- beta-zirconium(IV) molybdate: PBE+U calculated band gap 3.13 eV
- GaMnNi₂ (Fm3̄m): GGA-PBE calculated band gap 0.00 eV [measured: GaMnNi2 (phase not stated): band gap 0 eV (metallic, no gap)]
- rhombohedral barium titanium oxide, +1% uniaxial strain parallel to [0001]: GGA-PBE calculated band gap 2.64 eV [measured: BaTiO3 (P4mm): band gap 3.1 eV (undoped, approximate)]
- AsMg₂O₂Sc (I4/mmm), at a pressure of 4 GPa: GGA-PBE calculated band gap 0.00 eV